Calculated properties

Q: What does r²SCAN give for hexagonal perovskite LaBa$_3$Ru$_2$O$_9$?
A: The net magnetic moment μ is 0.33 μB/atom.

Task: estimate the GGA-PBEsol result for FeNiB (iron nickel boride) (Fmmm) (uniaxial strain ε = +1.5% along [001]).
Answer: net magnetic moment μ 0.55 μB/atom